At the DFT (r2SCAN) level, a (1 1 1)-oriented surface of Al<sub>16</sub>Os<sub>7</sub>Sc<sub>6</sub> [Fm-3m, #225] shows a γ<sub>surf</sub> of 1.85 J/m^2.
According to DFT (r2SCAN), a (1 1 2)-oriented surface of PtSnY [Pnma, #62] has a γ<sub>surf</sub> of 1.26 J/m^2.
At the DFT (r2SCAN) level, the (111) surface of Mn3CoGe [P213] shows a γ<sub>surf</sub> of 1.65 J/m^2.
At the r2SCAN+U level, a (1 0 1)-oriented surface of CuErFeO<sub>5</sub>Sr [P4mm, #99] (remark: may be polar) shows a γ<sub>surf</sub> of 1.12 J/m^2.
According to DFT (r2SCAN), a (1 0 0)-oriented surface of antiferroelectric CKN has a γ<sub>surf</sub> of 0.19 J/m^2.
According to DFT (r2SCAN), a (1 1 2)-oriented surface of CoFeIr<sub>2</sub> [I-4m2, #119] has a γ<sub>surf</sub> of 2.20 J/m^2.
According to DFT (r2SCAN), a (1 1 1)-oriented surface of FeMn<sub>3</sub>N<sub>4</sub>Ti [Cmm2, #35] (remark: perhaps lowered by a distortion) has a γ<sub>surf</sub> of 1.17 J/m^2.
According to DFT (r2SCAN), a (2 2 1)-oriented surface of beta-Mn-type Al<sub>2</sub>CMo<sub>3</sub> has a γ<sub>surf</sub> of 2.27 J/m^2.
According to DFT (r2SCAN), the (10-10) surface of Hf2ZrNi9 [P63/mmc] (no spin) has a γ<sub>surf</sub> of 2.34 J/m^2.
At the DFT (r2SCAN) level, the (11-1) surface of Cs3SiTe3 [C2/m] shows a γ<sub>surf</sub> of 0.24 J/m^2.
According to DFT (r2SCAN), a (0 1 0)-oriented surface of Cs<sub>10</sub>Ge<sub>4</sub>MoS<sub>16</sub> [Cm, #8] has a γ<sub>surf</sub> of 0.15 J/m^2.
At the DFT (r2SCAN) level, a (2 3 1)-oriented surface of O<sub>4</sub>ReSr<sub>2</sub> [I4/m, #87] shows a γ<sub>surf</sub> of 0.75 J/m^2.
At the DFT (r2SCAN) level, the (101) surface of Be5Te3Se2 [I-4m2] shows a γ<sub>surf</sub> of 0.54 J/m^2.
According to DFT (r2SCAN), a (1 1 4)-oriented surface of Pt<sub>3</sub>W [I4/mmm, #139] has a γ<sub>surf</sub> of 2.34 J/m^2.
According to r2SCAN+rVV10, a (1 0 0)-oriented surface of KO<sub>7</sub>P<sub>2</sub>Y [P2<sub>1</sub>/c, #14] has a γ<sub>surf</sub> of 0.76 J/m^2.
According to DFT (r2SCAN), a (1 0 1)-oriented surface of body-centered tetragonal NbO<sub>2</sub> [I4<sub>1</sub>/a, #88] (remark: perhaps lowered by a distortion) has a γ<sub>surf</sub> of 1.29 J/m^2.